{"formula": "Mg2Cd2HgSe5", "sg": "#5", "xc": "PET-OMat-S+D3(BJ) (machine-learned potential)", "G_H [GPa]": 14.26, "aggregate Young's modulus Y (VRH) [GPa]": 39.00, "highest Γ-point phonon frequency of the simulation cell [cm⁻¹]": 289.1, "isotropic Poisson ratio (VRH)": 0.367, "speed of sound (longitudinal, polycrystalline) [km s⁻¹]": 3.608, "polycrystalline shear wave velocity [km s⁻¹]": 1.653}
{"formula": "Hf3TiO8", "sg": "#121", "xc": "PET-OMat-S+D3(BJ) (machine-learned potential)", "atomic volume [Å3/atom]": 11}
{"formula": "Ti4InC2Sb", "sg": "#187", "case": "neutral Ti-on-Sb antisite, 32-site supercell", "xc": "DFT-PBE", "mean outward NN displacement Δr around the defect [Å]": 0.008, "largest displacement magnitude among host-lattice atoms [Å]": 0.055}
{"formula": "Ba3Mg2ZnB3O9F3", "sg": "#146", "xc": "SevenNet-l3i5 (machine-learned potential)", "E_form [eV atom⁻¹]": -2.8}
{"formula": "ScBC", "case": "(11-20) film, about 7 Å thick, with Y for the outermost Sc", "xc": "DFT-PBEsol", "WF [eV]": 2.6}
{"formula": "Si3C", "sg": "#12", "xc": "rSCAN", "average DOS within approximately ±0.4 eV of the Fermi level [states/eV per atom]": 0.102}
{"formula": "MoSeTe", "sg": "#186", "case": "2D slab, layer count 2", "xc": "HSEsol", "remark": "doubtful", "E_vac − E_CBM [eV]": 4.8}
{"formula": "CdZnO2 (110)", "sg": "#123", "case": "9.1 Å thick", "xc": "DFT-PBEsol", "mean nearest-neighbour distance [Å]": 2.165, "film thickness (nucleus to nucleus) [Å]": 7.005, "shortest nearest-neighbor distance [Å]": 2.062}
{"formula": "Ga2SeS", "sg": "#156", "case": "2D slab, layer count 3", "xc": "PBE+D3(BJ)", "remark": "doubtful", "ionization energy [eV]": 5.9}
{"formula": "MgSiO3", "sg": "#12", "xc": "DFT-PBE", "static k value": 8, "lab value": "MgSiO3 (phase not stated): static permittivity = 6 (ceramic, at 1 MHz)"}
{"formula": "Pd2GeSi (010)", "sg": "#26", "case": "6.2 Å thick", "xc": "DFT-PBEsol", "mean nearest-neighbour distance [Å]": 2.432, "film thickness (nucleus to nucleus) [Å]": 4.928, "shortest nearest-neighbor distance [Å]": 2.370}
{"formula": "RuAl2", "sg": "P4/mmm", "case": "Ga substituting for Al, 1 in 16", "xc": "DFT-PBE", "remark": "doubtful: it includes the strain energy of another functional's geometry", "substitution energy [eV]": 0.3}